First-principles data

GeP [R3m] | r2SCAN+rVV10 | layer thickness between outermost atomic planes 4.57 angstrom | monolayer strain on release from the crystal -0.2 % | interlayer d-spacing of the bulk 7.74 angstrom | shortest interlayer contact 3.80 angstrom
NbNi2Te2Se [P21/m] | r2SCAN+rVV10 | layer thickness between outermost atomic planes 3.81 angstrom | interlayer d-spacing of the bulk 6.75 angstrom | shortest interlayer contact 3.85 angstrom